{"formula": "WNi3", "sg": "P63/mmc", "xc": "DFT-PBEsol", "mean atomic volume [Å³/atom]": 11.5}
{"formula": "SbNbO4", "sg": "C2/c", "xc": "DFT-PBEsol", "E_f [eV per atom]": -2.17}
{"formula": "Ce2N2Cl5", "sg": "Cmmm", "case": "under an applied pressure of 3 GPa", "xc": "DFT-r2SCAN", "mean atomic volume [Å³/atom]": 24.6}
{"formula": "SnTiBr6", "sg": "Fm-3m", "xc": "optB86b-vdW", "mean atomic volume [Å³/atom]": 39.7}
{"formula": "NiRhPdGa", "sg": "F-43m", "case": "biaxially strained by -2% in the (001) plane", "xc": "PET-OMat-S (machine-learned potential)", "E_strained − E_unstrained [meV per atom]": 0.879, "mean biaxial stress (tension positive) [GPa]": -0.327}
{"formula": "silicon phosphide (SiP)", "sg": "Pnnm", "case": "under an applied pressure of 8 GPa", "experimental value": "SiP (Cmc21) at ambient pressure: density = 2.4 g/cm³ (powder)", "xc": "DFT-r2SCAN", "crystal density [g/cc]": 3.030, "nearest-neighbor distance averaged over all atoms [angstrom]": 2.270, "average distance from the P site to its 3 nearest neighbors [angstrom]": 2.283}
{"formula": "SrCaN4", "sg": "C2", "xc": "r²SCAN+rVV10", "calculated band gap [eV]": 0.00}
{"formula": "In4Ga2P3As3", "sg": "P-4m2", "xc": "SG4", "minimum optical phonon frequency ω_min at the Γ point (imaginary modes negative) [cm⁻¹]": 38.91}